Crystal & System & Theory & Remark & Result \\
\hline
amorphous In-Ga oxide (In:Ga = 1:2) & O atom (of a hydroxyl; neighbours Ga at 1.88 Å (which has 5 O), Ga at 1.88 Å (5 O); H at 0.977 Å; 0.98 Å from the defect) at interstitial H (charge -1; as a hydroxyl; nearest metals Ga at 2.4 Å, Ga at 2.4 Å, Ga at 2.5 Å, In at 2.6 Å and Ga at 3.1 Å) & HSE06 on r2SCAN geometries & such values missed their lab check; a learned potential made the glass; metals trap two of the electrons, and in HSE06 such forms are almost never as stable as charge +1; includes a lasting rearrangement of the glass & C_Q(¹⁷O) 6.97 MHz; η$_Q$ 0.75 \\
amorphous indium zinc oxide with an atomic In:Zn ratio of 1:1 & O atom (bonded to 2 In and 2 Zn; 3.61 Å from the defect) at an O vacancy holding two H (charge +2; as one H on metal and a hydroxyl; the missing O was bonded to 3 In and 1 Zn; nearest metals Zn at 1.8 Å, In at 2.2 Å, In at 2.3 Å, In at 2.8 Å and In at 3.0 Å) & LAK on r2SCAN geometries & such values missed their lab check; a learned potential made the glass & C_Q(¹⁷O) 1.66 MHz \\
amorphous In-Ga-Zn-O (In:Ga:Zn = 2:1:3) & O atom (bonded to 1 In and 3 Zn at 1.92 to 2.13 Å), quenched structure 3, no defects & LAK on r2SCAN geometries & such values missed their lab check; a learned potential made the glass & C_Q(¹⁷O) -1.50 MHz \\
amorphous gallium zinc oxide with an atomic Ga:Zn ratio of 1:1 & O atom (neighbours Ga at 1.84 Å (which has 4 O), Ga at 1.90 Å (4 O), Ga at 1.91 Å (4 O); 2.87 Å from the defect) at an O vacancy holding one H (charge +1; as H on metal; the missing O was bonded to 1 Ga and 2 Zn; nearest metals Zn at 1.6 Å, Zn at 1.9 Å, Ga at 2.8 Å, Ga at 3.2 Å and Ga at 3.4 Å) & LAK on r2SCAN geometries & such values missed their lab check; a learned potential made the glass; includes a lasting rearrangement of the glass & C_Q(¹⁷O) 5.48 MHz; η$_Q$ 0.50 \\
amorphous In-Ga oxide (In:Ga = 1:5) & O atom (bonded to 3 Ga; 3.73 Å from the defect) at interstitial H (charge -1; as a hydroxyl; nearest metals Ga at 2.4 Å, Ga at 2.5 Å, Ga at 2.5 Å, Ga at 2.7 Å and Ga at 2.8 Å) & LAK on r2SCAN geometries & such values missed their lab check; a learned potential made the glass; metals trap two of the electrons, and in HSE06 such forms are almost never as stable as charge +1 & C_Q(¹⁷O) 5.79 MHz \\
amorphous indium gallium oxide with an atomic In:Ga ratio of 3:1 & O atom (bonded to 1 In and 2 Ga; 3.85 Å from the defect) at an O vacancy (charge 0; the missing O was bonded to 3 In and 1 Ga; nearest metals Ga at 1.6 Å, In at 2.0 Å, In at 2.3 Å, In at 2.7 Å and Ga at 3.4 Å) & HSE06 on r2SCAN geometries & such values missed their lab check; a learned potential made the glass; it may ionize in a larger cell & C_Q(¹⁷O) 4.66 MHz \\
amorphous In2O3 & O atom (bonded to 3 In; 3.02 Å from the defect) at an O vacancy holding one H (charge +1; as H on metal; the missing O was bonded to 4 In; nearest metals In at 2.0 Å, In at 2.1 Å, In at 2.2 Å, In at 2.9 Å and In at 3.5 Å) & LAK on r2SCAN geometries & such values missed their lab check; a learned potential made the glass & C_Q(¹⁷O) 5.12 MHz \\
amorphous In-Ga-Zn-O (In:Ga:Zn = 2:1:2) & O atom (bonded to 1 In and 2 Ga; 3.64 Å from the defect) at interstitial H (charge +1; as a hydroxyl; nearest metals In at 2.6 Å, Zn at 2.7 Å, In at 2.7 Å, Ga at 2.7 Å and In at 3.0 Å) & HSE06 on r2SCAN geometries & such values missed their lab check; a learned potential made the glass & C_Q(¹⁷O) 5.42 MHz \\
amorphous In-Ga-Zn-O (In:Ga:Zn = 1:1:4) & O atom (bonded to 1 In and 3 Zn; 2.22 Å from the defect) at an O vacancy (charge +2; the missing O was bonded to 1 In, 1 Ga and 2 Zn; nearest metals Zn at 2.1 Å, Zn at 2.3 Å, Ga at 2.3 Å, In at 2.6 Å and Ga at 2.9 Å) & HSE06 on r2SCAN geometries & such values missed their lab check; a learned potential made the glass & C_Q(¹⁷O) -2.69 MHz \\
amorphous In-Ga-Zn oxide (In:Ga:Zn = 3:2:1) & O atom (bonded to 3 In and 1 Ga; 2.76 Å from the defect) at interstitial H (charge -1; as a hydroxyl; nearest metals Zn at 2.4 Å, Ga at 2.4 Å, Ga at 2.5 Å, Ga at 2.7 Å and In at 2.9 Å) & LAK on r2SCAN geometries & such values missed their lab check; a learned potential made the glass; metals trap two of the electrons, and in HSE06 such forms are almost never as stable as charge +1; includes a lasting rearrangement of the glass & C_Q(¹⁷O) 2.29 MHz \\
amorphous indium zinc oxide with an atomic In:Zn ratio of 1:3 & O atom (bonded to 1 In and 3 Zn; 3.78 Å from the defect) at an O vacancy holding two H (charge +2; as one H on metal and a hydroxyl; the missing O was bonded to 3 In and 1 Zn; nearest metals Zn at 1.7 Å, In at 2.0 Å, In at 2.6 Å, In at 3.0 Å and In at 3.6 Å) & DFT-r2SCAN & such values missed their lab check; a learned potential made the glass & C_Q(¹⁷O) 1.77 MHz; η$_Q$ 0.62 \\
amorphous indium zinc oxide with an atomic In:Zn ratio of 5:1 & O atom (bonded to 3 In at 2.07 to 2.20 Å), quenched structure 6, no defects & LAK on r2SCAN geometries & such values missed their lab check; a learned potential made the glass & C_Q(¹⁷O) 2.10 MHz \\
amorphous indium zinc oxide with an atomic In:Zn ratio of 2:1 & O atom (bonded to 4 In; 3.21 Å from the defect) at an O vacancy with one H 3.8 Å away (charge -1; as H on metal; the missing O was bonded to 3 In and 1 Zn; the metals nearest to the vacant site are Zn at 1.8 Å, In at 1.8 Å, In at 2.2 Å, Zn at 2.9 Å and In at 3.2 Å) & DFT-r2SCAN & such values missed their lab check; a learned potential made the glass; it may ionize in a larger cell; metals trap two of the electrons, and in HSE06 such forms are almost never as stable as charge +1 & C_Q(¹⁷O) -2.21 MHz; η$_Q$ 0.39 \\
amorphous gallium zinc oxide with an atomic Ga:Zn ratio of 5:1 & O atom (bonded to 2 Ga and 1 Zn; 3.15 Å from the defect) at interstitial H (charge +1; as a hydroxyl; nearest metals Ga at 2.3 Å, Zn at 2.4 Å, Zn at 2.8 Å, Ga at 3.0 Å and Ga at 3.3 Å) & HSE06 on r2SCAN geometries & such values missed their lab check; a learned potential made the glass & C_Q(¹⁷O) 5.65 MHz \\
amorphous In-Ga oxide (In:Ga = 2:1) & O atom (bonded to 1 In and 2 Ga; 2.88 Å from the defect) at an O vacancy (charge +2; the missing O was bonded to 2 In and 1 Ga; nearest metals Ga at 2.0 Å, In at 2.3 Å, In at 2.5 Å, Ga at 2.7 Å and In at 3.0 Å) & HSE06 on r2SCAN geometries & such values missed their lab check; a learned potential made the glass & C_Q(¹⁷O) 4.92 MHz \\
amorphous gallium zinc oxide with an atomic Ga:Zn ratio of 1:2 & O atom (bonded to 2 Ga and 1 Zn at 1.82 to 1.90 Å), quenched structure 3, no defects & r2SCAN with semicore states & such values missed their lab check; a learned potential made the glass & C_Q(¹⁷O) 4.55 MHz \\
amorphous InGaZnO4 (cooled at 3 K/ps) & O atom (bonded to 2 Ga and 1 Zn; 3.82 Å from the defect) at interstitial H (charge +1; as a hydroxyl; nearest metals Ga at 2.4 Å, Zn at 2.5 Å, In at 2.9 Å, Zn at 3.0 Å and Ga at 3.3 Å) & HSE06 on r2SCAN geometries & such values missed their lab check; a learned potential made the glass & C_Q(¹⁷O) 4.63 MHz \\
amorphous indium zinc oxide with an atomic In:Zn ratio of 1:2 & O atom (bonded to 1 In and 3 Zn; 2.73 Å from the defect) at an O vacancy holding one H (charge -1; as H on metal; the missing O was bonded to 2 In and 2 Zn; nearest metals Zn at 1.9 Å, In at 2.1 Å, In at 2.3 Å, Zn at 2.7 Å and Zn at 3.2 Å) & LAK on r2SCAN geometries & such values missed their lab check; a learned potential made the glass; it may ionize in a larger cell; metals trap two of the electrons, and in HSE06 such forms are almost never as stable as charge +1 & C_Q(¹⁷O) 1.60 MHz \\
amorphous-phase Ga$_2$O$_3$ & O atom (bonded to 3 Ga; 3.76 Å from the defect) at an O vacancy holding two H (charge +2; as one H on metal and a hydroxyl; the missing O was bonded to 3 Ga; nearest metals Ga at 1.7 Å, Ga at 2.1 Å, Ga at 2.9 Å, Ga at 3.3 Å and Ga at 3.4 Å) & LAK on r2SCAN geometries & such values missed their lab check; a learned potential made the glass & C_Q(¹⁷O) 4.38 MHz \\
amorphous In-Ga-Zn-O (In:Ga:Zn = 2:3:1) & O atom (bonded to 1 In, 1 Ga and 1 Zn; 2.92 Å from the defect) at an O vacancy holding one H (charge -1; as H on metal; the missing O was bonded to 1 In, 1 Ga and 2 Zn; nearest metals Zn at 1.8 Å, Zn at 1.9 Å, Ga at 2.1 Å, In at 2.4 Å and In at 3.4 Å) & LAK on r2SCAN geometries & such values missed their lab check; a learned potential made the glass; metals trap two of the electrons, and in HSE06 such forms are almost never as stable as charge +1 & C_Q(¹⁷O) 4.05 MHz \\
amorphous In-Ga-Zn-O (In:Ga:Zn = 5:1:3) & O atom (bonded to 3 In and 1 Zn at 2.04 to 2.21 Å), quenched structure 5, no defects & LAK on r2SCAN geometries & such values missed their lab check; a learned potential made the glass & C_Q(¹⁷O) 1.96 MHz \\
amorphous In-Ga-Zn-O (In:Ga:Zn = 3:1:1) & O atom (bonded to 3 In and 1 Ga; 3.99 Å from the defect) at an O vacancy (charge +2; the missing O was bonded to 2 In and 1 Ga; nearest metals Ga at 1.8 Å, In at 2.0 Å, In at 2.5 Å, In at 3.4 Å and Zn at 3.5 Å) & LAK on r2SCAN geometries & such values missed their lab check; a learned potential made the glass; includes a lasting rearrangement of the glass & C_Q(¹⁷O) -1.61 MHz \\
amorphous gallium zinc oxide with an atomic Ga:Zn ratio of 1:5 & O atom (bonded to 4 Zn; 3.02 Å from the defect) at an O vacancy (charge 0; the missing O was bonded to 1 Ga and 2 Zn; nearest metals Ga at 1.5 Å, Zn at 1.5 Å, Zn at 2.2 Å, Zn at 3.2 Å and Zn at 3.6 Å) & DFT-r2SCAN & such values missed their lab check; a learned potential made the glass & C_Q(¹⁷O) 3.85 MHz; η$_Q$ 0.70 \\
amorphous In-Ga-Zn-O (In:Ga:Zn = 2:2:1) & O atom (bonded to 3 In; 3.22 Å from the defect) at interstitial H (charge +1; as a hydroxyl; nearest metals In at 2.7 Å, Zn at 2.9 Å, In at 3.0 Å, Zn at 3.0 Å and In at 3.0 Å) & HSE06 on r2SCAN geometries & such values missed their lab check; a learned potential made the glass; includes a lasting rearrangement of the glass & C_Q(¹⁷O) 5.50 MHz \\